compound & symmetry & case & method & theoretical bandgap energy [eV] \\
\hline
rhombohedral Cd$_{3}$Sb$_{2}$S$_{4}$Te$_{2}$ & R$\bar{3}$m & on the lattice of Ca3Sb2S4Te2 & HISS+SOC & 1.2 \\